First-principles data

Crystal	Symmetry	Case	Method	Remark	Result
CuCNS	P6₃mc	Bi_S, site fraction 1/8	BLYP	doubtful	net spin magnetisation per cell 0.187 μB; maximum local spin moment 0.046 μB
CaSn₂Bi₂	Cmcm	-	HSE06	doubtful	D(E) averaged from about 0.2 eV below to about 0.2 eV above EF 0.301 states/eV per atom
Al6AsSb5	Cm	neutral As-on-Al antisite (site 5 of 6), 48-atom cell, from the pure elements	LDA	doubtful: it includes the strain energy of another functional's geometry	defect formation enthalpy ΔHf 1.52 eV
LiPtPd₂	Cmmm	-	PET-OMAD-S (machine-learned potential)	-	B0 165 GPa
MgYScAl	F-43m	(110) surface, 10.0 Å film	HSE06	-	work function 3.93 eV
CaNiSi2	C2/c	Pb substituting for Si (4-fold site), 1 in 16	HSE06	-	substitution energy 1.64 eV
ZrPdGe	P21/m	neutral Zr vacancy (next to 5 Ge, 6 Pd and 4 Zr), 36-atom cell, from the pure elements	PBEsol	-	defect formation enthalpy ΔHf 3.41 eV
SbSeCl	R3̄m	2D sheet, 3 monolayers	rVV10	doubtful	VBM depth below vacuum 6.48 eV
MnNiP	P4/nmm	(001) surface, 11.6 Å film	LDA	doubtful: it includes the strain energy of another functional's geometry	surface formation energy 1.59 J m-2
Mg₂Ni₃As	R3̄m	Cu_Ni, site fraction 1/12	LDA	-	D(E) averaged from about 0.4 eV below to about 0.4 eV above EF 0.504 states/eV per atom
CaIrAlGa₅	P4mm	-	SevenNet-0 (machine-learned potential)	-	volume 19.4 Å^3/atom
Ni7B3	P63mc	neutral B vacancy, 40-atom cell, Ni-rich	SevenNet-l3i5 (machine-learned potential)	-	defect formation enthalpy ΔHf 0.09 eV
Ba3Au2Ge4	-	(001) film, about 9 Å thick (on the ordered crystal's own axes), with Sr for the outermost Ba	r2SCAN	-	D(E) averaged from about 0.2 eV below to about 0.2 eV above EF 0.642 states/eV per atom
(100)-oriented La₂Ni₂In surface	P4/mbm	film thickness 3.8 Å	PBEsol	-	surface formation energy 1.10 J m-2
Mn₃N₂	R3̄c	-	MS-B86bl	-	magnetic moment 1.64 μB/atom
CaCoGa₄	Pmma	Ga_Ca⁰, 24-atom supercell, elemental reference states	PET-OMat-S (machine-learned potential)	-	defect formation enthalpy ΔHf 1.80 eV
Co3Si	P63/mmc	Ta substituting for Co, 1 in 18	r²SCAN-L	doubtful: it includes the strain energy of another functional's geometry	substitution energy 0.02 eV
(010)-oriented TiNb₃Ga₂ surface	Cmmm	film thickness 13.0 Å	vdW-DF2	doubtful: it includes the strain energy of another functional's geometry	surface formation energy 1.20 J m-2
(112̄0)-oriented Nb₂W₃Mo₄ surface	P3̄m1	film thickness 6.7 Å	PBEsol	-	surface formation energy 3.28 J m-2
MgCr₂Te₄	Fd3̄m	Mg_Cr⁰, 28 atoms per supercell	PBEsol	doubtful: the moment doesn't fit the electron count, so bands are partly filled on this k-mesh	net spin magnetisation per cell 20.34 μB; maximum local spin moment 3.079 μB
GaAlBAs₃	Pm	-	PET-OMat-S (machine-learned potential)	-	vt (polycrystal) 3.359 km/s; Debye characteristic temperature from elastic data 407.4 K
(111)-oriented Rb₂RuI₆ surface	Fm3̄m	film thickness 19.1 Å	r2SCAN	-	work function 5.46 eV
(001)-oriented SrCuS₂ surface	Cmcm	film thickness 6.8 Å	r2SCAN	-	surface formation energy 0.74 J m-2
BaHCl	P4/nmm	-	PBEsol	-	stiffness matrix element C33 47.13 GPa; stiffness matrix element C44 19.38 GPa; νH 0.283; polycrystalline longitudinal sound velocity 3.807 km/s; vt (polycrystal) 2.094 km/s; Debye characteristic temperature from elastic data 247.3 K